Compound & Case & Functional & Remark & Result \\
\hline
(Dy, F) co-doped rutile TiO$_{2}$ with 1 Dy replacing Ti and 1 F replacing O in 16 formula units & lowest arrangement found, stress-free, space group Cm & r2SCAN+rVV10 & not checked against measurements; the rutile cell can't hold a distortion that may lower it; 4f levels left out & O character of the VBM 0.98; titanium character of the conduction-band-edge states 0.95; oxygen character of the conduction-band-edge states 0.05 \\
perovskite CaTiO3 with 4 Nd for Ca and 4 Al for Ti in 8 formula units & one quasi-random cell, stress-free, space group P1 & r2SCAN+rVV10 & not checked against measurements; 4f levels left out & O character of the VBM 0.95; titanium character of the conduction-band-edge states 0.88; oxygen character of the conduction-band-edge states 0.10 \\
perovskite phase of GdScO$_{3}$ & (110) film at 0% biaxial strain, space group P-1 & r2SCAN+rVV10 & not checked against measurements; 4f levels left out & O character of the VBM 0.95; scandium character of the conduction-band-edge states 0.78; gadolinium character of the conduction-band-edge states 0.13; oxygen character of the conduction-band-edge states 0.09 \\
perovskite phase of KTaO$_{3}$ & (111) film at 0% biaxial strain, space group Pm-3m & r2SCAN+rVV10 & not checked against measurements & O character of the VBM 1; tantalum character of the conduction-band-edge states 0.94 \\
rutile TiO$_{2}$/HfO$_{2}$ (101) superlattice & 1 and 3 cation planes in turn, stress-free, space group Pc & r2SCAN+rVV10 & not checked against measurements & O character of the VBM 0.99; titanium character of the conduction-band-edge states 0.88; oxygen character of the conduction-band-edge states 0.08 \\
rutile-structured TiO$_{2}$ with Ti-site co-substitution of 2 Sc and 1 W per 16-f.u. supercell & lowest arrangement found, stress-free, space group Cm & r2SCAN+rVV10 & not checked against measurements; the rutile cell can't hold a distortion that may lower it & O character of the VBM 0.97; titanium character of the conduction-band-edge states 0.70; tungsten character of the conduction-band-edge states 0.17; oxygen character of the conduction-band-edge states 0.10 \\
a (001) superlattice of perovskite BaTiO3 and BaZrO3 & 2 and 2 cation planes in turn, stress-free, space group Pnc2 & r2SCAN+rVV10 & not checked against measurements & O character of the VBM 0.99; titanium character of the conduction-band-edge states 0.75; zirconium character of the conduction-band-edge states 0.15; oxygen character of the conduction-band-edge states 0.08 \\
perovskite BaZrO3 with 1 Al for Zr and 1 Ta for Zr in 8 formula units & lowest arrangement found, stress-free, space group Pm-3m & r2SCAN+rVV10 & not checked against measurements & O character of the VBM 0.98; zirconium character of the conduction-band-edge states 0.56; tantalum character of the conduction-band-edge states 0.35; oxygen character of the conduction-band-edge states 0.05 \\